hexagonal La<sub>2</sub>O<sub>3</sub>, aluminum replacing lanthanum next to the oxygen vacancy, most favourable atomic arrangement for each defect charge by DFT (r2SCAN) (remark: not checked against measurements) => lowest principal value of the elastic dipole (positive if it expands the crystal) (charge 0) -8.4 eV, middle principal value of the elastic dipole (positive if it expands the crystal) (charge 0) -7.6 eV, highest principal value of the elastic dipole (positive if it expands the crystal) (charge 0) 2.4 eV
the aqueous conversion of [CoCl2(OH)(H2O)3] (octahedral, singlet) to [CoCl2(OH)(H2O)3] (octahedral, quintet) by LC-ωPBE-D3(BJ)/SMD//B3LYP-D4 with no outer waters (remark: not checked against measurements; a closed shell was kept, though an open one is lower) => standard Gibbs energy change at 25 °C 4.0 kJ/mol
interstitial C at the 52.2° Σ75 asymmetric GB in bcc W with (3 -4 0)/(2 -11 10) planes, rank 3 among 135 sites, lowest MLIP energy first, solute density 0.66 nm⁻² by DFT (PBEsol) (remark: not checked against measurements) => segregation energy from its most stable site in bulk W (negative if bound) -2.55 eV
two-atom system of uncharged N and Co in free space, most stable electronic state found, E = 0 for the dissociated atoms by scalar-relativistic r2SCAN (remark: not checked against measurements; r2SCAN's free Co atom has a configuration that isn't the lowest in CCSD(T)) => interaction energy (0.6 Å apart) 194.0 eV, interaction energy (0.7 Å apart) 101.0 eV, interaction energy (0.8 Å apart) 54.47 eV, interaction energy (0.9 Å apart) 29.66 eV, interaction energy (1 Å apart) 15.43 eV, interaction energy (1.1 Å apart) 6.949 eV
4H-SiC (P6<sub>3</sub>mc, #186), interstitial oxygen, 4H polytype, charge +1, spin 1/2, about Cs symmetry, nucleus: O with 1 C at 1.39 Å and 2 Si at 1.76 Å, part of the defect, 1.39 Å from the atom with the most spin by r2SCAN on HSE06 geometries => quadrupole coupling eQVzz/h of ¹⁷O 9.87 MHz, net spin on the atom (in its Voronoi cell) 0.054 electrons
gaseous MgCp(SMe), name: (cyclopentadienyl)(methanethiolato)magnesium by ωB97M-V without VV10//ωB97X-D3(BJ) => dipole moment 2.37 D
Ta self-diffusion in bulk bcc Ta by DFT (r2SCAN) (remark: this method missed its lab check) => migration barrier of the Ta vacancy 0.82 eV, migration barrier of the Ta self-interstitial 0.00 eV
H-free amorphous silicon oxycarbide with 9 at.% C (Si<sub>42</sub>C<sub>10</sub>O<sub>64</sub> model), reaction Si-O + H2O → Si-OH + H-O of one molecule with one Si-O bond, single typical site: bond length 1.63 Å, Si under attack with 3 O and 1 C neighbors, departing O with 2 Si neighbors and a bond angle of 139° by r2SCAN+rVV10 (remark: the glass is a bond-switching model; other bonds change too) => zero-point correction to the energy of the molecule beside the bond before it reacts (relative to the free gas and the empty glass) 0.16 eV, zero-point correction to the reaction energy (from the free gas and the empty glass) 0.12 eV